YbTh(PO$_4$)$_2$ (space group C2) was studied in r2SCAN, where its mean Bader basin volume (Yb) equals 14.7 Å³, its mean Bader basin volume (Th) equals 17.6 Å³, its mean Bader basin volume (P) equals 2.8 Å³ and its mean Bader basin volume (O) equals 14.8 Å³.

Within r2SCAN, La4ZrSn3 (space group I4/mcm) is found to have a mean Bader basin volume (La) of 26.1 Å³, a mean Bader basin volume (Zr) of 22.5 Å³ and a mean Bader basin volume (Sn) of 38.4 Å³.

La3Ga4Al7 (space group C2/m) was studied in r2SCAN, where its mean Bader basin volume (La) equals 22.8 Å³, its mean Bader basin volume (Ga) equals 25.6 Å³ and its mean Bader basin volume (Al) equals 16.7 Å³.

Within r2SCAN, U$_2$ZrS$_5$ (space group Pnma) is found to have a mean Bader basin volume (U) of 20.1 Å³, a mean Bader basin volume (Zr) of 12.6 Å³ and a mean Bader basin volume (S) of 23.3 Å³.

Within r2SCAN, AgSe (space group P-1) is found to have a mean Bader basin volume (Ag) of 20.7 Å³ and a mean Bader basin volume (Se) of 26.0 Å³.

Within r2SCAN, Sr$_2$Pt$_3$InSn$_4$ (space group P-4m2) is found to have a mean Bader basin volume (Sr) of 19.6 Å³, a mean Bader basin volume (Pt) of 28.5 Å³, a mean Bader basin volume (In) of 23.0 Å³ and a mean Bader basin volume (Sn) of 23.3 Å³.

Within r2SCAN, YZr$_3$ (space group Cmcm) is found to have a mean Bader basin volume (Y) of 19.1 Å³ and a mean Bader basin volume (Zr) of 27.4 Å³.

Fe$_2$CoAl$_2$B$_2$ (space group Cmmm) was studied in r2SCAN, where its mean Bader basin volume (Fe) equals 10.8 Å³, its mean Bader basin volume (Co) equals 19.6 Å³, its mean Bader basin volume (Al) equals 5.6 Å³ and its mean Bader basin volume (B) equals 8.2 Å³.